[DFT (PBE)] TlGaSSe, point defect As_S in a sheet, dopant: As, 11.1%: calculated maximum bandgap in the neighbourhood of the Fermi energy = 0.639 eV, calculated energy gap between occupied and unoccupied states = 0.000 eV
[WC] K2TaNbO6 (space group Amm2), neutral O vacancy (site 3 of 5), 30-atom cell: calculated maximum bandgap in the neighbourhood of the Fermi energy = 1.871 eV, calculated energy gap between occupied and unoccupied states = 0.000 eV [measured: undoped KTa0.5Nb0.5O3 (alloy): band gap = 3.6 eV]